First-principles data

[transition-state theory on rev-vdW-DF2//r2SCAN+rVV10] bare Mo(110) slab, reaction SiH2(NEt2)2 → C8H21N2Si* + H* (by C-H scission; SiH2(NEt2)2 = bis(diethylamino)silane) at a full inhibitor layer of aniline (bound by aniline → C6H6N* + ½ H2; 2.6 per nm²), 1.54 nm² cell, gas at 10 Pa (remark: not checked against measurements; assumes that the H is carried off; with estimated vibrations): log10 of the net rate per site in s⁻¹, ignoring competing reactions (150 °C) = -26.1, log10 of the net rate per site in s⁻¹, ignoring competing reactions (250 °C) = -21.8, log10 of the net rate per site in s⁻¹, ignoring competing reactions (350 °C) = -18.8
[transition-state theory on rev-vdW-DF2//r2SCAN+rVV10] bare Ru(0001), reaction HfCl4 → HfCl3* + Cl* at a full inhibitor layer of diethyl sulfide (bound by Et2S → C2H5S* + C2H5*; 2.5 per nm²), 1.57 nm² cell, gas at 10 Pa (remark: not checked against measurements; the inhibitors move aside, over an unknown barrier; with estimated vibrations): Arrhenius activation energy of the reaction from the adsorbed state (250 °C) = 0.81 eV, log10 of the rate constant of the reaction from the adsorbed state in s⁻¹ (250 °C) = 5.3, log10 of the reverse rate constant in s⁻¹ (250 °C) = 12.0, log10 of the forward rate per site in s⁻¹, ignoring the reverse reaction (250 °C) = 4.0
[RPBE + transition-state theory with r2SCAN vibrations] OsSi (osmium silicide) (Pm-3m), silicon interstitial (remark: the same calculation in r2SCAN missed its lab check on diffusion in compounds; the barrier is too low for transition-state theory): log10 of the defect's own diffusion coefficient in cm²/s at 300 °C = -3.7
[r2SCAN] Ti substituting for Al at the metastable form of the coincidence interface of RuAl(110) with O-terminated α-quartz SiO2(0001), one solute atom per 1.26 nm², matched at 10:6 surface cells, rotated by 0°, SiO2 strained by 1.1% and -1% (remark: not checked against measurements; an idealized interface, with no sites tried inside the SiO2; the partner has distorted; the clean interface may be only metastable; may not be fully relaxed; the host has moments that may be an artifact; the interface was relaxed in a higher electronic state; the conductor would break within itself first; the fracture surfaces are metastable; the bare oxygen-rich face may have a lower form): free-surface segregation energy from a substitutional site in bulk RuAl (negative if bound) (solute on the RuAl fracture surface) = 0.10 eV
[LAK on r2SCAN geometries] amorphous In-Ga-Zn oxide (In:Ga:Zn = 3:1:1), O atom (bonded to 3 In and 1 Ga at 1.89 to 2.44 Å), defect-free, quenched sample 1 (remark: such values missed their lab check; a learned potential made the glass): quadrupole coupling C_Q of ¹⁷O = 1.98 MHz
[RPBE//r2SCAN+rVV10] hydroxylated monoclinic HfO2(001) surface with a bridging OH density of 7.6 nm⁻², reaction O-Hf(NMe2)3* + H2O → O-Hf(NMe2)2(OH)* + HNMe2 (co-reactant's ligand exchange; following O-H* + Hf(NMe2)4 → O-Hf(NMe2)3* + HNMe2; the grafted Hf is bonded to two O and one OH of the surface), 1.06 nm² cell (remark: not checked against measurements): adsorption energy before reaction (negative if bound) = -0.09 eV, reaction energy (from the separated reactants to the separated products) = -0.78 eV, reaction energy (from the separated reactants to the separated products, at the best site found) = -1.73 eV, reaction energy (from the separated reactants to the adsorbed products, before desorption) = -0.47 eV, desorption energy of the gaseous product = -0.31 eV
[ωB97M-V/SMD//B3LYP-D4 with 12 explicit outer waters] [VOF2(H2O)3]⁺(aq), octahedral, singlet: total intrinsic atomic orbital charge on the outer waters = 0.57 e
[r2SCAN] underdense amorphous InGaZnO4 of density 4.75 g/cm³, Ga atom (with a share of the trapped electrons; neighbours O at 1.82, 1.88 and 1.90 Å; nearest metal Zn at 2.59 Å; 1.62 Å from the defect) at an O vacancy (charge 0; the missing O was bonded to 2 Ga and 1 Zn; nearest metals Zn at 1.3 Å, Ga at 1.6 Å, Ga at 1.7 Å, Ga at 3.5 Å and In at 3.8 Å) (remark: such values missed their lab check; a learned potential made the glass): quadrupole coupling C_Q of ⁷¹Ga = -11.6 MHz, field-gradient asymmetry η = 0.50
[HSE06-D3(BJ)//r2SCAN+rVV10] H-covered, 2×1-reconstructed Si0.25Ge0.75(001) surface, reaction H* + H* → H2(g) (recombinative desorption) at the two atoms of one dimer (Si-H and Si-H), 2.51 nm² cell (remark: r2SCAN+rVV10 missed its lab check on barriers; one random arrangement of the alloy): activation barrier = 2.61 eV, reverse barrier (from the adsorbed products) = 0.55 eV
[PBEsol] monoclinic ZrO2 (P21/c) alloyed with Ti at 3.12% of the metal sites, stress-free, one quasi-random Zr31TiO64 cell (remark: not checked against measurements): shortest edge of the pseudocubic cell = 5.118 Å, middle edge of the pseudocubic cell = 5.200 Å, longest edge of the pseudocubic cell = 5.290 Å
[r2SCAN+rVV10] brookite (TiO2)_8 containing 4 substitutional Hf at Ti positions, one quasi-random cell, stress-free, space group P1 (remark: not checked against measurements; the brookite cell's phonons weren't tested): shortest lattice constant = 5.296 Å, middle lattice constant = 5.582 Å, longest lattice constant = 9.542 Å, volume per formula unit = 35.25 Å³, largest displacement from an ideal site = 0.22 Å
[CCSD(T)//ωB97X-D3(BJ)] dissociative electron capture by gaseous GeOCl to give GeO⁻ and atomic chlorine (remark: not checked against measurements): thermochemical threshold energy at 0 K = 1.06 eV